First-principles data

| Compound | Symmetry | Functional | Formation energy [eV/atom] |
|---|---|---|---|
| Cs$_{3}$VBr$_{6}$ | R-3c | r2SCAN+U+rVV10 | -1.7 |